| formula | symmetry | functional | result |
|---|---|---|---|
| nickel iron sulfide (Ni₃FeS₄) | P4̄3m, cubic | r²SCAN | bulk modulus 54 GPa |
| Mn-Rh-Cu compound MnRh₁₄Cu | P4/mmm, tetragonal | r²SCAN | volume 13.6 Å³/atom |
| KLuMo2O8 | Pbcn | r²SCAN | distance to the next valence band 0.00 eV |
| Cu₂CsAtCl₂ | P2₁/m, monoclinic | r2SCAN+rVV10 | formation energy -1.02 eV/atom |
| C₉H₉BN₆O₃ | P6₃/m, hexagonal | r2SCAN+rVV10 | field gradient Vzz (B) 2.49 ×10²¹ V/m²; field gradient's asymmetry (B) 0.00; quadrupole coupling size (B) 2.44 MHz; highest NQR line (B) 1.22 MHz; field gradient Vzz (O) 9.90 ×10²¹ V/m²; field gradient's asymmetry (O) 0.31 |
| Ti-Nb-Rh compound Ti₅NbRh₂ | I4/mmm, tetragonal | r²SCAN | volume 15.7 Å³/atom |
| BaAl2Si2 | Pnma | r²SCAN | mean Bader charge (Ba) 1.27 e; mean Bader charge (Al) 1.68 e; mean Bader charge (Si) -2.32 e |
| calcium lanthanum tin nitride (Ca₂LaSnN) | P4/mmm, tetragonal | r²SCAN | electrons per atom (filled shells, La 5d) 2.0; band centre from the Fermi level (filled shells, La 5d) -2.15 eV; electrons per atom (filled shells, La 4f) 0.2; band centre from the Fermi level (filled shells, La 4f) -1.71 eV; electrons per atom (filled shells, Sn 5s) 1.5; band centre from the Fermi level (filled shells, Sn 5s) -6.90 eV |